Calculated properties

With r²SCAN, we obtain for the (10-10) face of Sc-Ir-Ga compound Sc<sub>2</sub>Ir<sub>3</sub>Ga (space group P-3m1) (11.5-Å-thick slab) a mean density of states in a window of roughly ±0.2 eV centred on E<sub>F</sub> of 0.463 states/eV per atom.
Calculations on a neutral Sn-on-Pt antisite (site 2 of 3) in Ca2MgPt4Sn3 (space group P-4m2) (30-atom cell) with PBEsol yield an average outward breathing displacement of the defect's nearest neighbours of 0.209 Å and a largest displacement of a host atom of 0.226 Å.
Calculations on a neutral V<sub>Ti</sub> center (next to 10 Si, 2 Ti and 2 W) in WTi<sub>3</sub>GeSi<sub>7</sub> (space group P2) (relative to the pure elements, supercell of 36 atoms) with PET-OMat-S (machine-learned potential) yield a formation enthalpy of 3.71 eV.
With r²SCAN, we obtain for a Sn<sub>Ge</sub> center (8-fold site) in CaZn<sub>4</sub>Ge<sub>3</sub> (calcium zinc germanide) (space group P4/mmm) (sublattice concentration 1/12) an a-axis length of 4.339 Å, a c of 8.059 Å, a mean dopant-site bond length (CN = 8) of 2.721 Å and a ΔV/V (per-atom volumes) of 1.900 %.
Calculations on a neutral V<sub>Ba</sub> center in ordered Ba<sub>0.8</sub>Ca<sub>0.2</sub>F<sub>2</sub> (space group I4/m) (relative to the pure elements, supercell of 30 atoms) with r²SCAN yield a formation enthalpy of 13.95 eV.
With HSE06, we obtain for K<sub>3</sub>H<sub>2</sub>F (space group Immm) an atomic volume of 21.4 Å³/atom.
Calculations on a neutral Ca<sub>Sc</sub> center in Ca-Sc-Pt-Al compound CaScPt<sub>2</sub>Al (space group I-4m2) (supercell size: 45 atoms) with r²SCAN yield a mean density of states in a window of roughly ±0.4 eV centred on E<sub>F</sub> of 0.517 states/eV per atom.
Calculations on Mn3Al2B2 (space group Cmmm) with r²SCAN (remark: doubtful) yield a wavenumber of the lowest-lying optical phonon at the Brillouin zone centre (negative if imaginary) of 152.7 cm⁻¹.
Calculations on an In<sub>Ta</sub> center in M'-TaYO<sub>4</sub> (sublattice concentration 1/4) with r²SCAN yield an a-axis length of 5.194 Å, a unit-cell parameter b of 5.469 Å, a c of 5.303 Å, a mean dopant-site bond length (CN = 6) of 2.164 Å and a ΔV/V (per-atom volumes) of 1.776 %.
Calculations on a Sb<sub>Se</sub> center (site 2 of 5) in ordered Cd<sub>0.2</sub>Hg<sub>0.8</sub>S<sub>0.5</sub>Se<sub>0.5</sub> (space group Cm) (x_Sb = 10%) with r²SCAN (remark: doubtful) yield a total magnetization of the cell of 0.111 μB and a max. atomic spin moment m<sub>s</sub> of 0.034 μB.
With HSE06, we obtain for Ag substituting for Ta in Ba2LaTaO6 (space group C2/m) (1 in 4) (remark: doubtful) a theoretical widest gap in the density of states around E<sub>F</sub> of 2.086 eV.
With LDA, we obtain for Ca2CdHgGe2 (space group P-4m2) (remark: doubtful: it includes the strain energy of another functional's geometry) a ΔH<sub>mix</sub> relative to CaHgGe (P4/nmm) and CaCdGe (P4/nmm) of -6.013 meV atom⁻¹.
Calculations on the (11-20) surface of FeIr2Pd (space group R3m) (6.7 Å film) with HSE06 yield a vacuum work function of 4.57 eV.
Calculations on the (110) face of Ti-Mn-Rh compound Ti<sub>5</sub>MnRh<sub>4</sub> (space group P4/mmm) (8.4-Å-thick slab) with PBEsol yield a surface energy γ of 2.30 J/m2.
With HSE06+D3(BJ), we obtain for a neutral Hf<sub>Ti</sub> center in Hf<sub>2</sub>TiTe<sub>6</sub> (hafnium titanium telluride) (space group R-3) (supercell size: 36 atoms) a mean density of states in a window of roughly ±0.4 eV centred on E<sub>F</sub> of 0.207 states/eV per atom.
Calculations on Cs<sub>2</sub>TlTiCl<sub>6</sub> (cesium thallium titanium chloride) (space group Fm-3m) with PBEsol+DMFT yield a maximum dynamically screened moment of a d shell in the paramagnetic state of 0.998 μB and a largest unscreened (instantaneous) d-shell local moment of 1.393 μB.